First-principles data

With r2SCAN+rVV10, we obtain for Sr_Al substitutional defect at the 180° DW on (10-10) in wz-AlN (zigzag-type IDB*, defect charge state -1, defect coverage of one per 93 Å² of wall, planar wall displacement) (remark: not checked against measurements; uncorrected for its images' field, which can attract the wall) a domain-wall step barrier through the defect, easier direction of 3.518 eV, an activation energy for the domain wall to step through the defect (harder direction) of 3.795 eV, a highest overall energy barrier for domain-wall motion past the defect in the easier direction of 3.743 eV and an overall DW propagation barrier across the defect site (harder direction) of 3.838 eV.
Calculations on Bi_Ba at the 180° (100) domain wall in tetragonal BaTiO3 (film lattice parameters a and b pinned to SrTiO3, defect charge +1, on site (0, 0, 0) of the non-polar prototype cell, one defect in every 65 Å² of wall plane, wall held planar throughout its motion) with LDA on r2SCAN+rVV10 geometries (remark: not checked against measurements; the defect partly reverses its neighbours; uncorrected for its images' field, which can attract the wall; may not be converged with the cell's length) yield a domain-wall step barrier through the defect, easier direction of 0.180 eV, an activation energy for the domain wall to step through the defect (harder direction) of 0.547 eV, a highest overall energy barrier for domain-wall motion past the defect in the easier direction of 0.563 eV and an overall DW propagation barrier across the defect site (harder direction) of 0.564 eV.
Calculations on Al substituting for Hf paired with an O vacancy at the 180° domain wall on (010) in polar orthorhombic (Pca2₁) HfO2 (with the tetragonal pattern reversed and the polar layers in register, which is locally Pbca, charge +1, defect at (0, 0, 0) and (0.25, -0.25, -0.25) of the non-polar parent's cell, 3-fold O site, one defect per 53 Å² of wall, wall moving with oxygen staying in its cation tetrahedron) with r2SCAN on r2SCAN+rVV10 geometries (remark: not checked against measurements; uncorrected for its images' field, which can attract the wall) yield a domain-wall step barrier through the defect, easier direction of 0.907 eV, an activation energy for the domain wall to step through the defect (harder direction) of 1.134 eV, a highest overall energy barrier for domain-wall motion past the defect in the easier direction of 2.063 eV and an overall DW propagation barrier across the defect site (harder direction) of 2.406 eV.
Calculations on an O-site vacancy at the (010)-plane 180° domain wall in Pca2₁ orthorhombic HfO2 (tetragonal order reversed and polar layers in registry across the DW (local Pbca structure), defect charge +1, site (0.25, 0.75, 0.25) of the nonpolar reference cell, O site coordination 3, 1 defect/53 Å² of DW, DW propagation by O displacement across the cation plane) with r2SCAN+rVV10 (remark: not checked against measurements; uncorrected for its images' field, which can attract the wall) yield a domain-wall step barrier through the defect, easier direction of 0.787 eV, an activation energy for the domain wall to step through the defect (harder direction) of 0.880 eV, a highest overall energy barrier for domain-wall motion past the defect in the easier direction of 0.975 eV and an overall DW propagation barrier across the defect site (harder direction) of 0.976 eV.
With PBEsol on r2SCAN+rVV10 geometries, we obtain for B in place of Al at the 180° domain wall on (10-10) in wurtzite AlN (the zigzag inversion boundary IDB*, at +4% biaxial strain across the polar axis, charge 0, one defect per 94 Å² of wall, wall moving held flat) (remark: not checked against measurements; the path didn't fully converge) a domain-wall step barrier through the defect, easier direction of 1.700 eV, an activation energy for the domain wall to step through the defect (harder direction) of 1.753 eV, a highest overall energy barrier for domain-wall motion past the defect in the easier direction of 1.827 eV and an overall DW propagation barrier across the defect site (harder direction) of 1.827 eV.
Calculations on Hf in place of Ti at the 180° domain wall on (100) in tetragonal PbTiO3 (with a and b clamped to SrTiO3, charge 0, defect at (0.5, 0.5, 0.5) of the non-polar parent's cell, one defect per 65 Å² of wall, wall moving held flat) with HSE06 on r2SCAN+rVV10 geometries (remark: not checked against measurements; may not be converged with the cell's length) yield a domain-wall step barrier through the defect, easier direction of 0.267 eV, an activation energy for the domain wall to step through the defect (harder direction) of 0.268 eV, a highest overall energy barrier for domain-wall motion past the defect in the easier direction of 0.507 eV, an overall DW propagation barrier across the defect site (harder direction) of 0.507 eV and a domain-wall motion barrier without the defect, for the same wall area of 0.402 eV.
With PBEsol on r2SCAN+rVV10 geometries, we obtain for a proton bound to O at the 180° domain wall on (100) in tetragonal PbTiO3 (film lattice parameters a and b pinned to SrTiO3, defect charge +1, on site (0, 0.5, 0.5) of the non-polar prototype cell, one defect in every 65 Å² of wall plane, wall held planar throughout its motion) (remark: not checked against measurements; uncorrected for its images' field, which can attract the wall) a domain-wall step barrier through the defect, easier direction of 0.252 eV, an activation energy for the domain wall to step through the defect (harder direction) of 0.414 eV, a highest overall energy barrier for domain-wall motion past the defect in the easier direction of 0.514 eV and an overall DW propagation barrier across the defect site (harder direction) of 0.522 eV.
With r2SCAN+rVV10, we obtain for a vacancy of Ba paired with a vacancy of O at the 180° domain wall on (100) in tetragonal BaTiO3 (a and b axes locked to SrTiO3, migration of a wall held planar, one defect pair per 65 Å² of wall, overall charge 0, nonpolar parent-cell positions (0, 0, 0) and (-0.5, -0.5, 0)) (remark: not checked against measurements; the defect partly reverses its neighbours) a domain-wall step barrier through the defect, easier direction of 0.174 eV, an activation energy for the domain wall to step through the defect (harder direction) of 0.186 eV, a highest overall energy barrier for domain-wall motion past the defect in the easier direction of 0.347 eV and an overall DW propagation barrier across the defect site (harder direction) of 0.387 eV.
Calculations on O-site F at the (11-20) 180° domain boundary in R3c LiNbO3 (Y-type wall, q = +1, defect at (0.875, 0.25, 0.625) in the rhombohedral cell of the paraelectric parent, 82 Å² of wall per defect) with r2SCAN on r2SCAN+rVV10 geometries (remark: not checked against measurements; uncorrected for its images' field, which can attract the wall) yield a domain-wall step barrier through the defect, easier direction of 0.068 eV, an activation energy for the domain wall to step through the defect (harder direction) of 0.090 eV, a highest overall energy barrier for domain-wall motion past the defect in the easier direction of 0.274 eV and an overall DW propagation barrier across the defect site (harder direction) of 0.312 eV.
Calculations on Y_Ga substitutional defect at the 180° DW on (10-10) in wz-GaN (zigzag-type IDB*, defect charge state 0, defect coverage of one per 99 Å² of wall, planar wall displacement) with r2SCAN on r2SCAN+rVV10 geometries (remark: not checked against measurements) yield a domain-wall step barrier through the defect, easier direction of 3.352 eV, an activation energy for the domain wall to step through the defect (harder direction) of 3.570 eV, a highest overall energy barrier for domain-wall motion past the defect in the easier direction of 3.558 eV, an overall DW propagation barrier across the defect site (harder direction) of 3.578 eV and a domain-wall motion barrier without the defect, for the same wall area of 3.418 eV.
Calculations on N dopant on the O site at the 180° (010) domain wall in orthorhombic Pca2_1 HfO2 (with the tetragonal pattern reversed and the polar layers in register, which is locally Pbca, at +1% biaxial strain across the polar axis, charge -1, defect at (0.25, 0.75, 0.25) of the non-polar parent's cell, 3-fold O site, one defect per 53 Å² of wall, wall moving with oxygen crossing the cation plane) with LDA on r2SCAN+rVV10 geometries (remark: not checked against measurements; uncorrected for its images' field, which can attract the wall) yield a domain-wall step barrier through the defect, easier direction of 0.838 eV, an activation energy for the domain wall to step through the defect (harder direction) of 0.884 eV, a highest overall energy barrier for domain-wall motion past the defect in the easier direction of 0.908 eV and an overall DW propagation barrier across the defect site (harder direction) of 0.940 eV.
With r2SCAN+rVV10, we obtain for Sc_Al–V_N complex at the 180° (10-10) domain wall in wurtzite AlN (IDB*-type inversion domain wall (zigzag), defect in the +1 charge state at (0.333, 0.667, 0) and (0.333, 0.667, -0.5) of the non-polar reference cell, areal defect density 1/93 Å⁻², flat-wall migration) (remark: not checked against measurements; uncorrected for its images' field, which can attract the wall) a domain-wall step barrier through the defect, easier direction of 3.065 eV, an activation energy for the domain wall to step through the defect (harder direction) of 3.372 eV, a highest overall energy barrier for domain-wall motion past the defect in the easier direction of 3.379 eV and an overall DW propagation barrier across the defect site (harder direction) of 3.604 eV.
Calculations on La dopant on the Hf site at the 180° (110) domain wall in orthorhombic Pca2_1 Hf0.5Zr0.5O2 (with the tetragonal pattern reversed and the polar layers in register, cations ordered in planes that alternate along c, charge -1, defect at (0.5, 0.5, 0) of the non-polar parent's cell, one defect per 74 Å² of wall, wall moving with oxygen crossing the cation plane) with PBEsol on r2SCAN+rVV10 geometries (remark: not checked against measurements; depends on the cell's width; uncorrected for its images' field, which can attract the wall) yield a domain-wall step barrier through the defect, easier direction of 0.154 eV, an activation energy for the domain wall to step through the defect (harder direction) of 0.604 eV, a highest overall energy barrier for domain-wall motion past the defect in the easier direction of 0.576 eV and an overall DW propagation barrier across the defect site (harder direction) of 0.657 eV.
With r2SCAN+rVV10, we obtain for Sn_Al substitutional defect at the 180° DW on (11-20) in wz-AlN (armchair domain wall, defect charge +1, wall area per defect 107 Å², moving as a flat plane) (remark: not checked against measurements; uncorrected for its images' field, which can attract the wall) a domain-wall step barrier through the defect, easier direction of 1.923 eV, an activation energy for the domain wall to step through the defect (harder direction) of 1.923 eV, a highest overall energy barrier for domain-wall motion past the defect in the easier direction of 2.169 eV and an overall DW propagation barrier across the defect site (harder direction) of 2.169 eV.
With r2SCAN on r2SCAN+rVV10 geometries, we obtain for a proton bound to O at the 180° domain wall on (100) in polar orthorhombic (Pca21) Hf0.5Zr0.5O2 (with the tetragonal pattern kept and the polar layers in register, cations ordered in planes that alternate along c, charge +1, defect at (0.25, 0.75, 0.25) of the non-polar parent's cell, 3-fold O site, one defect per 51 Å² of wall, wall moving with oxygen staying in its cation tetrahedron) (remark: not checked against measurements; the fixed cell favours places midway through a step; depends on the cell's width; a lower path may be missing; uncorrected for its images' field, which can attract the wall) a domain-wall step barrier through the defect, easier direction of 0.590 eV, an activation energy for the domain wall to step through the defect (harder direction) of 0.652 eV, a highest overall energy barrier for domain-wall motion past the defect in the easier direction of 0.652 eV and an overall DW propagation barrier across the defect site (harder direction) of 0.656 eV.
With r2SCAN+rVV10, we obtain for Sr dopant on the Hf site at the 180° (010) domain wall in orthorhombic Pca2_1 Hf0.5Zr0.5O2 (Pbca-type DW (tetragonal-mode reversal, no polar-layer shift), alternating (001) cation planes, charge state -2, defect site (0, 0, 0) of the nonpolar parent, 53 Å² of DW per defect, DW migration with O crossing the cation plane) (remark: not checked against measurements; uncorrected for its images' field, which can attract the wall) a domain-wall step barrier through the defect, easier direction of 0.763 eV, an activation energy for the domain wall to step through the defect (harder direction) of 0.854 eV, a highest overall energy barrier for domain-wall motion past the defect in the easier direction of 0.872 eV and an overall DW propagation barrier across the defect site (harder direction) of 0.973 eV.
Calculations on Zr_Ti at the 180° (100) domain wall in tetragonal PbTiO3 (film lattice parameters a and b pinned to SrTiO3, defect charge 0, on site (0.5, 0.5, 0.5) of the non-polar prototype cell, one defect in every 65 Å² of wall plane, wall held planar throughout its motion) with HSE06 on r2SCAN+rVV10 geometries (remark: not checked against measurements; may not be converged with the cell's length) yield a domain-wall step barrier through the defect, easier direction of 0.277 eV, an activation energy for the domain wall to step through the defect (harder direction) of 0.278 eV, a highest overall energy barrier for domain-wall motion past the defect in the easier direction of 0.498 eV, an overall DW propagation barrier across the defect site (harder direction) of 0.499 eV and a domain-wall motion barrier without the defect, for the same wall area of 0.402 eV.
With PBEsol on r2SCAN+rVV10 geometries, we obtain for a vacancy–impurity pair (Al vacancy, O on the N site) at the 180° (10-10) domain wall in wurtzite-phase AlN (IDB*-type inversion domain wall (zigzag), defect in the -2 charge state at (0.333, 0.667, 0) and (0.333, 0.667, -0.5) of the non-polar reference cell, areal defect density 1/93 Å⁻², flat-wall migration) (remark: not checked against measurements; the defect partly reverses its neighbours; uncorrected for its images' field, which can attract the wall) a domain-wall step barrier through the defect, easier direction of 1.660 eV, an activation energy for the domain wall to step through the defect (harder direction) of 2.075 eV, a highest overall energy barrier for domain-wall motion past the defect in the easier direction of 3.146 eV and an overall DW propagation barrier across the defect site (harder direction) of 3.983 eV.
With LDA on r2SCAN+rVV10 geometries, we obtain for N dopant on the O site at the 180° (010) domain wall in orthorhombic Pca2_1 Hf0.5Zr0.5O2 (with the tetragonal pattern reversed and the polar layers in register, which is locally Pbca, cations ordered in planes that alternate along c, at +1% biaxial strain across the polar axis, charge -1, defect at (0.25, 0.25, 0.25) of the non-polar parent's cell, 4-fold O site, one defect per 53 Å² of wall, wall moving with oxygen crossing the cation plane) (remark: not checked against measurements; uncorrected for its images' field, which can attract the wall) a domain-wall step barrier through the defect, easier direction of 0.801 eV, an activation energy for the domain wall to step through the defect (harder direction) of 0.805 eV, a highest overall energy barrier for domain-wall motion past the defect in the easier direction of 0.862 eV and an overall DW propagation barrier across the defect site (harder direction) of 0.875 eV.
With r2SCAN on r2SCAN+rVV10 geometries, we obtain for V_N at a (10-10) 180° domain wall in wurtzite AlN (zigzag IDB* kept flat while moving past a defect of charge +1, one per 92 Å² of wall, crystal biaxially strained by -2% in the basal plane) (remark: not checked against measurements; uncorrected for its images' field, which can attract the wall) a domain-wall step barrier through the defect, easier direction of 3.243 eV, an activation energy for the domain wall to step through the defect (harder direction) of 3.555 eV, a highest overall energy barrier for domain-wall motion past the defect in the easier direction of 4.079 eV and an overall DW propagation barrier across the defect site (harder direction) of 4.089 eV.
Calculations on Hf_Al substitutional defect at the 180° DW on (21-30) in wz-AlN (IDB* domain wall, kink-to-kink distance 2½ cells, step carried by the kinks already present, charge state q = +1, planar defect density of 1 per 123 Å² of wall) with PBEsol on r2SCAN+rVV10 geometries (remark: not checked against measurements; uncorrected for its images' field, which can attract the wall) yield a domain-wall step barrier through the defect, easier direction of 0.979 eV, an activation energy for the domain wall to step through the defect (harder direction) of 0.986 eV, a highest overall energy barrier for domain-wall motion past the defect in the easier direction of 1.456 eV and an overall DW propagation barrier across the defect site (harder direction) of 1.456 eV.
Calculations on F in place of N at the 180° domain wall on (10-10) in wurtzite GaN (the zigzag inversion boundary IDB*, charge +2, one defect per 99 Å² of wall, wall moving held flat) with r2SCAN+rVV10 (remark: not checked against measurements; uncorrected for its images' field, which can attract the wall) yield a domain-wall step barrier through the defect, easier direction of 2.803 eV, an activation energy for the domain wall to step through the defect (harder direction) of 3.399 eV, a highest overall energy barrier for domain-wall motion past the defect in the easier direction of 3.817 eV and an overall DW propagation barrier across the defect site (harder direction) of 3.870 eV.
With r2SCAN on r2SCAN+rVV10 geometries, we obtain for Hf dopant on the Zr site at the 180° (110) domain wall in orthorhombic Pca2_1 Hf0.5Zr0.5O2 (with the tetragonal pattern reversed and the polar layers in register, cations ordered in planes that alternate along c, charge 0, defect at (0, 0.5, 0.5) of the non-polar parent's cell, one defect per 74 Å² of wall, wall moving with oxygen crossing the cation plane) (remark: not checked against measurements; depends on the cell's width) a domain-wall step barrier through the defect, easier direction of 0.283 eV, an activation energy for the domain wall to step through the defect (harder direction) of 0.284 eV, a highest overall energy barrier for domain-wall motion past the defect in the easier direction of 0.283 eV, an overall DW propagation barrier across the defect site (harder direction) of 0.284 eV and a domain-wall motion barrier without the defect, for the same wall area of 0.262 eV.
Calculations on Ta dopant on the Hf site at the 180° (010) domain wall in orthorhombic Pca2_1 HfO2 (defect of charge +1 at (0, 0, 0) in paraelectric parent coordinates, one per 53 Å² of wall, tetragonal pattern unreversed, polar layers unshifted, oxygen staying within its cation tetrahedron as the wall advances) with r2SCAN+rVV10 (remark: not checked against measurements; uncorrected for its images' field, which can attract the wall) yield a domain-wall step barrier through the defect, easier direction of 0.414 eV, an activation energy for the domain wall to step through the defect (harder direction) of 0.452 eV, a highest overall energy barrier for domain-wall motion past the defect in the easier direction of 0.473 eV and an overall DW propagation barrier across the defect site (harder direction) of 0.474 eV.
With LDA on r2SCAN+rVV10 geometries, we obtain for Ge_Al substitutional defect at the 180° DW on (11-20) in wz-AlN (armchair domain wall, defect charge +1, wall area per defect 107 Å², moving as a flat plane) (remark: not checked against measurements; uncorrected for its images' field, which can attract the wall) a domain-wall step barrier through the defect, easier direction of 2.154 eV, an activation energy for the domain wall to step through the defect (harder direction) of 2.154 eV, a highest overall energy barrier for domain-wall motion past the defect in the easier direction of 2.234 eV and an overall DW propagation barrier across the defect site (harder direction) of 2.234 eV.
Calculations on La substituting for Hf paired with an O vacancy at the 180° domain wall on (010) in polar orthorhombic (Pca2₁) HfO2 (Pbca-type wall reversing the tetragonal pattern but keeping polar-layer registry, q = +1 complex involving a 3-coordinate O site, at (0, 0, 0) and (0.25, -0.25, 0.25) in the paraelectric parent cell, one per 53 Å² of wall, switching path with O going through the cation plane) with PBEsol on r2SCAN+rVV10 geometries (remark: not checked against measurements; the defect's form is only metastable; uncorrected for its images' field, which can attract the wall) yield a domain-wall step barrier through the defect, easier direction of 0.756 eV, an activation energy for the domain wall to step through the defect (harder direction) of 0.932 eV, a highest overall energy barrier for domain-wall motion past the defect in the easier direction of 0.975 eV and an overall DW propagation barrier across the defect site (harder direction) of 1.040 eV.
With r2SCAN on r2SCAN+rVV10 geometries, we obtain for V_O at a (10-10) 180° domain wall in wurtzite ZnO (zigzag-type IDB*, defect charge state 0, defect coverage of one per 101 Å² of wall, planar wall displacement) (remark: not checked against measurements) a domain-wall step barrier through the defect, easier direction of 1.396 eV, an activation energy for the domain wall to step through the defect (harder direction) of 1.425 eV, a highest overall energy barrier for domain-wall motion past the defect in the easier direction of 1.568 eV, an overall DW propagation barrier across the defect site (harder direction) of 1.568 eV and a domain-wall motion barrier without the defect, for the same wall area of 1.477 eV.
With HSE06 on r2SCAN+rVV10 geometries, we obtain for Si_Al substitutional defect at the 180° DW on (21-30) in wz-AlN (defect of charge +1, one per 82 Å² of domain wall, +2% biaxial strain at right angles to the polar axis, IDB* advancing by moving its pre-existing kinks (one every 2½ cells)) (remark: not checked against measurements; uncorrected for its images' field, which can attract the wall) a domain-wall step barrier through the defect, easier direction of 1.423 eV, an activation energy for the domain wall to step through the defect (harder direction) of 1.423 eV, a highest overall energy barrier for domain-wall motion past the defect in the easier direction of 1.447 eV and an overall DW propagation barrier across the defect site (harder direction) of 1.507 eV.
Calculations on In_Al substitutional defect at the 180° DW on (10-10) in wz-AlN (zigzag-type IDB*, defect charge state 0, defect coverage of one per 93 Å² of wall, planar wall displacement) with r2SCAN on r2SCAN+rVV10 geometries (remark: not checked against measurements) yield a domain-wall step barrier through the defect, easier direction of 3.351 eV, an activation energy for the domain wall to step through the defect (harder direction) of 3.423 eV, a highest overall energy barrier for domain-wall motion past the defect in the easier direction of 3.511 eV, an overall DW propagation barrier across the defect site (harder direction) of 3.519 eV and a domain-wall motion barrier without the defect, for the same wall area of 3.110 eV.
Calculations on P_N substitutional defect at the 180° DW on (10-10) in wz-AlN (zigzag-type IDB*, defect charge state 0, defect coverage of one per 93 Å² of wall, planar wall displacement) with LDA on r2SCAN+rVV10 geometries (remark: not checked against measurements) yield a domain-wall step barrier through the defect, easier direction of 3.110 eV, an activation energy for the domain wall to step through the defect (harder direction) of 3.175 eV, a highest overall energy barrier for domain-wall motion past the defect in the easier direction of 3.252 eV, an overall DW propagation barrier across the defect site (harder direction) of 3.280 eV and a domain-wall motion barrier without the defect, for the same wall area of 2.976 eV.
With LDA on r2SCAN+rVV10 geometries, we obtain for Ca_Ba at the 180° (100) domain wall in tetragonal BaTiO3 (film lattice parameters a and b pinned to SrTiO3, defect charge 0, on site (0, 0, 0) of the non-polar prototype cell, one defect in every 65 Å² of wall plane, wall held planar throughout its motion) (remark: not checked against measurements; the defect partly reverses its neighbours; may not be converged with the cell's length) a domain-wall step barrier through the defect, easier direction of 0.272 eV, an activation energy for the domain wall to step through the defect (harder direction) of 0.487 eV, a highest overall energy barrier for domain-wall motion past the defect in the easier direction of 0.488 eV and an overall DW propagation barrier across the defect site (harder direction) of 0.489 eV.
With r2SCAN+rVV10, we obtain for a proton bonded to O at the 180° domain wall on (010) in polar orthorhombic (Pca2₁) ZrO2 (tetragonal order reversed and polar layers in registry across the DW (local Pbca structure), defect charge +1, site (0.25, 0.75, 0.25) of the nonpolar reference cell, O site coordination 3, 1 defect/54 Å² of DW, DW propagation by O displacement across the cation plane) (remark: not checked against measurements; uncorrected for its images' field, which can attract the wall) a domain-wall step barrier through the defect, easier direction of 0.655 eV, an activation energy for the domain wall to step through the defect (harder direction) of 0.697 eV, a highest overall energy barrier for domain-wall motion past the defect in the easier direction of 0.727 eV and an overall DW propagation barrier across the defect site (harder direction) of 0.744 eV.